DFT results

| formula | symmetry | case | functional | remark | result |
|---|---|---|---|---|---|
| CaY₂Au₂CuIn₃ | Cm, no. 8 | Pt_Au, substituted fraction x = 1/6 | DFT (r2SCAN) | - | a-axis lattice constant 7.722 angstrom; b-axis lattice constant 13.36 angstrom; unit-cell parameter c 3.865 angstrom; average distance from the dopant site to its 9 nearest neighbors 2.966 angstrom; lattice volume change on a per-atom basis -0.523 % |
| TaMo₂CN₂ | P6̄m2, no. 187 | (112̄0) surface plane, film thickness 5.8 Å | r2SCAN+SOC | - | workfunction 4.40 eV |
| Ta₅MoN₆ | P31m, no. 157 | As_N (next to 5 Ta), substituted fraction x = 1/18 | SOGGA | - | electronic density of states near the Fermi level (within about 0.4 eV) 0.325 states/eV per atom |
| Fe₅Rh | C2/m, no. 12 | (100) surface plane, film thickness 12.9 Å | hybrid DFT (HSE06) | - | workfunction 3.74 eV |
| Mg₂LaZn₄ | I4/mmm, no. 139 | Laᵢ⁰, 28-atom host supercell | optB86b-vdW | - | electronic density of states near the Fermi level (within about 0.4 eV) 0.488 states/eV per atom |
| ZrPtSe₄ | C2/m, no. 12 | 2D slab, layer number N = 1 | HSEsol | - | calculated electronic band gap 1.19 eV |
| Na₂Li₂SrP₂ | R3̄m, no. 166 | (112̄0) surface plane, film thickness 6.6 Å | rev-vdW-DF2 | doubtful: it includes the strain energy of another functional's geometry | specific surface energy 0.82 J m⁻² |
| VCr | Imma | (010) surface, 8.1 Å film | DFT (PBEsol) | - | workfunction 4.77 eV |
| Al₂SbBi | - | (110)-cut slab, thickness ≈ 9 Å, As substituted for the outermost Bi | DFT (PBEsol) | - | mean nearest-neighbor separation 2.575 angstrom; thickness between the outermost atoms 7.093 angstrom; substituent–host NN distance in the slab 2.460 angstrom |
| V₄C₂PS | P6̄m2, no. 187 | N_C, substituted fraction x = 1/8 | PET-OMAD-S (machine-learned potential) | - | substitutional energy -1.14 eV |
| Fe7Ni3 | - | (100) film, about 13 Å thick ({110} on the underlying cubic axes), with Ru for the outermost Fe | DFT (PBEsol) | - | mean nearest-neighbor separation 2.438 angstrom; thickness between the outermost atoms 11.23 angstrom; substituent–host NN distance in the slab 2.415 angstrom |
| SrMg₂Y | P4/mmm, no. 123 | (110) surface plane, film thickness 5.6 Å | DFT (r2SCAN) | - | specific surface energy 0.71 J m⁻² |
| BaCaCu₂Si₂ | P3̄m1, no. 164 | (112̄0) surface plane, film thickness 6.1 Å | DFT (LDA) | doubtful: it includes the strain energy of another functional's geometry | specific surface energy 1.07 J m⁻² |
| Mg₅ZnGa₂ | P6₃/mmc, no. 194 | Li_Zn, substituted fraction x = 1/6 | DFT (PBEsol) | doubtful | substitutional energy 0.03 eV |
| OsO₂BrCl | Fmm2, no. 42 | - | r2SCAN+D3(BJ) | - | ΔHf -0.76 eV per atom |
| MgMn5O8 | I-4m2 | - | DFT (r2SCAN) | not the ground state | largest local spin magnetic moment μ_spin 4.414 μ_B |
| lanthanum orthovanadate (LaVO₄) | P2₁/c, no. 14 | P_O (site 2 of 4), substituted fraction x = 1/16 | DFT (LDA) | doubtful: it includes the strain energy of another functional's geometry | substitutional energy 6.81 eV |
| Ca2MgCu4 | I4/mcm | Cd substituting for Mg, 1 in 4 | hybrid DFT (HSE06) | - | substitutional energy 0.05 eV |
| Ba₂HfOS₃ | Immm, no. 71 | (010) surface plane, film thickness 7.5 Å | TM | - | ionization potential 3.87 eV |
| stannite CZGeSe | - | Fe_Cu, substituted fraction x = 1/8 | hybrid DFT (HSE06) | doubtful: it includes the strain energy of another functional's geometry | substitutional energy 0.35 eV |
| Hf₂TiMoN₂ | Amm2, no. 38 | P_N (next to 4 Hf, 1 Mo and 1 Ti), substituted fraction x = 1/8 | DFT (r2SCAN) | - | substitutional energy 3.01 eV |
| CaLaCuTe₃ | P2₁/m, no. 11 | - | DFT (LDA) | doubtful | directional harmonic mean hole mass ⟨1/mh*⟩⁻¹ 0.551 m₀ |
| Sb₆STe₈ | Cm, no. 8 | 2D slab, 2 layers thick | HSE06+D3 | - | energy of cleavage 0.26 J m⁻² |
| TaWS₄ | P6̄m2, no. 187 | Cr_W, substituted fraction x = 1/4 | vdW-DF-cx | - | electronic density of states near the Fermi level (within about 0.4 eV) 0.351 states/eV per atom |
| HfTiIr₄Ga₂ | Cmmm, no. 65 | - | r2SCAN+SOC | - | volume 14.9 Å³/atom |
| rhombohedral dibismuth tritelluride | R3̄m, no. 166 | S_Te (3-fold site), substituted fraction x = 1/21 | DFT (r2SCAN) | doubtful: it includes the strain energy of another functional's geometry | substitutional energy -0.02 eV |
| La8P4Se3 | C2/m | - | PET-OMat-S (machine-learned potential) | - | polycrystalline shear modulus in the Voigt-Reuss-Hill approximation 32.97 GPa; polycrystalline Young's modulus (Hill) 83.44 GPa; highest zone-center phonon frequency of the computed cell 261.7 cm^-1; polycrystalline Poisson's ratio ν (Hill average) 0.266; vL (polycrystal) 4.326 km/s; shear sound speed (polycrystalline) 2.444 km/s |
| Y₄PdNi | C2/c, no. 15 | - | PET-OMat-S (machine-learned potential) | without LO-TO splitting | highest phonon wavenumber at q = 0 (without LO–TO splitting) 172 cm^-1 |
| Ni2SnSb | Pbcm | (010) surface, 10.2 Å film | DFT (r2SCAN) | - | calculated electronic band gap 0.00 eV |
| Ca₅Sb₃ | P6₃/mcm, no. 193 | - | MS-PBEl | - | electronic density of states near the Fermi level (within about 0.4 eV) 0.265 states/eV per atom |
| CuMnZrS4 | Imma | - | DFT (r2SCAN) | - | electronic density of states near the Fermi level (within about 0.4 eV) 0.291 states/eV per atom; electron spin polarization in an energy window around EF 87.89 %; largest local spin magnetic moment μ_spin 3.974 μ_B |
| HfZrTi₂N₄ | R3̄m, no. 166 | Nb_Hf, substituted fraction x = 1/4 | DFT (PBEsol) | - | substitutional energy 1.27 eV |